First-principles data

## (11-27)[1-100] symmetric tilt grain boundary in hcp Re
DFT-PBEsol results
remark: not checked against measurements; may depend on the cell's size
work of separation of the interface: 5.73 J/m^2